According to DFT-PBEsol, Fe4GaAl3 [Pmmm] has a unit-cell parameter a of 2.854 angstrom, a b lattice parameter of 4.020 angstrom and a cell length c of 8.045 angstrom.

At the r2SCAN+rVV10 level, As on the S site (next to 1 Mn and 2 Ti) in TiMnS4 [P2/m] (1 in 24) shows a unit-cell parameter a of 5.810 angstrom, a b lattice parameter of 3.359 angstrom, a cell length c of 6.223 angstrom, an avg. dopant–NN distance (3 neighbors) of 2.614 angstrom and a relative change in volume per atom of 0.277 %.

According to DFT (r2SCAN), Ag substituting for Sr in SrPb3Te4 [Cmmm] (1 in 4) has a unit-cell parameter a of 9.251 angstrom, a b lattice parameter of 13.09 angstrom, a cell length c of 4.608 angstrom, an avg. dopant–NN distance (6 neighbors) of 3.145 angstrom and a relative change in volume per atom of -2.423 %.

According to DFT-PBEsol, As on the P site in Cs2PtP2 [C2/c] (1 in 12) has a unit-cell parameter a of 6.721 angstrom, a b lattice parameter of 14.83 angstrom, a cell length c of 6.220 angstrom, an avg. dopant–NN distance (3 neighbors) of 2.469 angstrom and a relative change in volume per atom of 0.679 %.

According to DFT-PBEsol, Eu substituting for Sr in SrCaN4 [C2] (1 in 4) has a unit-cell parameter a of 6.381 angstrom, a b lattice parameter of 3.990 angstrom, a cell length c of 6.535 angstrom, an avg. dopant–NN distance (10 neighbors) of 2.612 angstrom and a relative change in volume per atom of -1.483 %.

At the DFT (r2SCAN) level, Ir substituting for Ru in Ca2LaRuO6 [R-3] (1 in 4) shows a unit-cell parameter a of 5.924 angstrom, a cell length c of 13.92 angstrom, an avg. dopant–NN distance (6 neighbors) of 1.983 angstrom and a relative change in volume per atom of 0.250 %.

At the hybrid DFT (HSE06) level, Ga on the B site (site 5 of 5) in AlB5N6 [P3m1] (20% Ga) shows a unit-cell parameter a of 2.745 angstrom, a cell length c of 13.69 angstrom, an avg. dopant–NN distance (4 neighbors) of 1.829 angstrom and a relative change in volume per atom of 13.51 %.

At the DFT (r2SCAN) level, Nb2Mo3Si10 [Fmmm] shows a unit-cell parameter a of 4.578 angstrom, a b lattice parameter of 7.961 angstrom and a cell length c of 22.82 angstrom.

According to DFT (r2SCAN), CaPdCuZn [R3m] has a unit-cell parameter a of 4.293 angstrom, a cell length c of 14.64 angstrom, a D_calc of 5.871 g/cc, an avg. NN distance rNN of 2.600 angstrom and a closest atom–atom distance of 2.509 angstrom.

According to DFT (r2SCAN), YPS [Pnma] has a unit-cell parameter a of 5.377 angstrom, a b lattice parameter of 5.336 angstrom and a cell length c of 16.75 angstrom.

At the DFT (r2SCAN) level, Re on the Al site in AgAlO2 (silver aluminate) [P63/mmc] (1 in 8) shows a unit-cell parameter a of 2.908 angstrom, a cell length c of 12.52 angstrom, an avg. dopant–NN distance (6 neighbors) of 2.015 angstrom and a relative change in volume per atom of 4.066 %.

At the DFT (r2SCAN) level, Sc2CoGa [P4/mmm] shows a unit-cell parameter a of 3.234 angstrom and a cell length c of 6.605 angstrom.

At the r2SCAN+rVV10 level, Ca substituting for Bi in GeBi2Te4 [R-3m] (25% Ca) shows a unit-cell parameter a of 4.299 angstrom, a cell length c of 41.76 angstrom, an avg. dopant–NN distance (6 neighbors) of 3.155 angstrom and a relative change in volume per atom of -2.060 %.

According to r2SCAN+D3(BJ), 3R-tantalum diselenide has a unit-cell parameter a of 3.447 angstrom and a cell length c of 19.30 angstrom. Experimentally, it has a = 3.428 Å (3R).

According to DFT-PBEsol, Pd on the Ni site in NiAu3 [C2/m] (1 in 8) has a unit-cell parameter a of 5.629 angstrom, a b lattice parameter of 5.629 angstrom, a cell length c of 8.325 angstrom, an avg. dopant–NN distance (12 neighbors) of 2.832 angstrom and a relative change in volume per atom of 0.775 %.

At the DFT (r2SCAN) level, Os on the Fe site (6-fold site) in Fe3O4 (iron(II,III) oxide) [I41/amd] (1 in 12) shows a unit-cell parameter a of 5.987 angstrom, a cell length c of 8.463 angstrom, an avg. dopant–NN distance (6 neighbors) of 2.049 angstrom and a relative change in volume per atom of 0.507 %.